Computed values

Compound	Symmetry	Method	Remark	Bulk modulus [GPa]
NaLi2Au3C6	R32, No. 155	PBEsol	-	38
Sr3CaPd4Ag4	Pmm2	PET-OMat-S (machine-learned potential)	-	64
Fr2Pd3Te4	Fmmm, No. 69	PBEsol	-	17
HgZnCdSSe2	P1	PBEsol	doubtful: it relaxed to a cell whose proportions differ from the given one's by over 8%	59
Pt2CuGa	P4/mmm, No. 123	r2SCAN	-	213
Sc2TaNbO8	Immm, No. 71	MACE-MPA-0 (machine-learned potential)	-	180
Mg2Cd2HgSeTe4	C2, No. 5	r2SCAN	-	41
In4AlP2Sb3	Cm, No. 8	SevenNet-l3i5 (machine-learned potential)	-	47
TiRuCoGe	F-43m, No. 216	PET-OMat-S (machine-learned potential)	-	197
Pt6AgAu3Cu4	P1, No. 1	EAM (force field)	-	209
Zr2AgAl	I4/mmm, No. 139	MACE-MPA-0 (machine-learned potential)	-	109
GaAl3P3Bi	R3m, No. 160	vdW-DF2	-	56